We ran r2SCAN on the As vacancy at the Ga core of the sessile vacancy-type Frank partial in GaAs (gallium(III) arsenide) [No. 216] ((111) stacking fault bounded by a 1/3⟨111⟩ partial running along ⟨110⟩, minimum-energy core found, linear defect density 1 per 16.0 Å) and found that its distance of the lowest-energy site from the dislocation core centre, charge state -1 is 0.8 angstrom.